{"compound": "bare tungsten(110)", "system": "reaction MoO2(acac)2 → C10H13MoO6* + H* (by C-H scission; MoO2(acac)2 = bis(acetylacetonato)dioxomolybdenum) at a full inhibitor layer of acetylacetone (enol) (bound by Hacac → C5H7O2* + ½ H2; 2.7 per nm²), 1.48 nm² surface unit cell", "method": "r2SCAN+rVV10", "reacting C-H distance at the transition state [Å]": 1.62, "reacting H-W distance at the transition state [Å]": 1.87, "reacting C-W distance at the transition state [Å]": 2.52}
{"compound": "bare TiN(100)", "system": "reaction AlHMe2 → C2H6Al* + H* (by C-H scission, on the surface's metal atoms; AlHMe2 = hydridodimethylaluminium) at a full inhibitor layer of aniline (bound by aniline → C6H6N* + ½ H2; 4.5 per nm²), 1.78 nm² cell", "method": "r2SCAN+rVV10", "remark": "an unconfirmed saddle", "reacting C-H distance at the transition state [Å]": 1.83, "reacting H-Ti distance at the transition state [Å]": 1.83, "reacting C-Ti distance at the transition state [Å]": 2.14}
{"compound": "bare Ru(0001)", "system": "reaction Ru(EtCp)2 → C14H17Ru* + H* (by C-H scission; Ru(EtCp)2 = bis(ethylcyclopentadienyl)ruthenium) at a full inhibitor layer of (dimethylamino)dimethyl(octyl)silane (bound by SiMe2(nOct)(NMe2) → SiC12H28N* + ½ H2; 1.9 per nm²), 1.57 nm² cell", "method": "r2SCAN+rVV10", "reacting C-H distance at the transition state [Å]": 1.53, "reacting H-Ru distance at the transition state [Å]": 1.65, "reacting C-Ru distance at the transition state [Å]": 2.83}
{"compound": "bare copper(100)", "system": "reaction Ru(EtCp)2 → C14H17Ru* + H* (by C-H scission; Ru(EtCp)2 = bis(ethylcyclopentadienyl)ruthenium) at a full inhibitor layer of (dimethylamino)trimethylsilane (bound by SiMe3(NMe2) → SiC5H14N* + ½ H2; 2.0 per nm²), 1.01 nm² surface unit cell", "method": "r2SCAN+rVV10", "reacting C-H distance at the transition state [Å]": 1.82, "reacting H-Cu distance at the transition state [Å]": 1.60, "reacting C-Cu distance at the transition state [Å]": 2.12}